crystal & symmetry & theory & bulk modulus [GPa] \\
\hline
Ir4MgZnAl2 & I4/mmm & MACE-MPA-0 (machine-learned potential) & 216 \\